DFT results

## Ta₅Pt (space group Cmmm)
r2SCAN meta-GGA results
mean density of states in a window of roughly ±0.4 eV centred on EF: 0.776 states/eV per atom

## ZrCuGe (space group I4/mmm)
HISS results
mean density of states in a window of roughly ±0.4 eV centred on EF: 0.232 states/eV per atom

## Ti2NbAl9 (space group I4/mmm), neutral Ti vacancy, 48-atom cell
r²SCAN+SOC results
mean density of states in a window of roughly ±0.4 eV centred on EF: 0.330 states/eV per atom

## SiBi₃O₇ (space group P6₃), neutral O vacancy (V_O) (1-fold site), simulation box of 44 atoms
DFT-LDA results
mean density of states in a window of roughly ±0.4 eV centred on EF: 0.383 states/eV per atom

## Mn₂CoIrNi₅ (space group Cm)
DFT-LDA results
mean density of states in a window of roughly ±0.4 eV centred on EF: 1.519 states/eV per atom
spin polarisation near the Fermi level: -1.85 %
maximum site-projected spin moment: 2.799 μ_B

## Pd3PtZnCd (space group I4/mmm)
DFT (PBEsol) results
mean density of states in a window of roughly ±0.4 eV centred on EF: 0.734 states/eV per atom
GH: 57.88 GPa
Hill-averaged Young's modulus: 156.7 GPa
Voigt-Reuss-Hill Poisson ratio ν_VRH: 0.353
longitudinal sound velocity vl (polycrystalline): 4.468 km s⁻¹
aggregate shear-wave velocity VS: 2.127 km s⁻¹

## Ge₁₀Si₅C (space group P1)
r2SCAN meta-GGA results
mean density of states in a window of roughly ±0.4 eV centred on EF: 0.048 states/eV per atom

## MoSi2-type Ti₂Pd
DFT (PBEsol) results
mean density of states in a window of roughly ±0.4 eV centred on EF: 0.765 states/eV per atom

## CaAg₆Al₆ (space group C2/m), In substitutional on Ag (In_Ag) (site 3 of 3), site fraction 1/12
HSE06 hybrid DFT results
mean density of states in a window of roughly ±0.4 eV centred on EF: 0.251 states/eV per atom

## Ir₇Si (space group Fm3̄m), neutral B interstitial (Bᵢ), simulation box of 32 atoms
DFT-LDA results
mean density of states in a window of roughly ±0.4 eV centred on EF: 0.729 states/eV per atom

## CoPdSi₄ (space group R3̄m), neutral Co vacancy (V_Co), simulation box of 24 atoms
AM05 results
mean density of states in a window of roughly ±0.4 eV centred on EF: 0.262 states/eV per atom

## HfTiBr6 (space group P-31m)
rVV10 results
mean density of states in a window of roughly ±0.4 eV centred on EF: 0.482 states/eV per atom
spin polarisation near the Fermi level: 58.30 %
maximum site-projected spin moment: 0.621 μ_B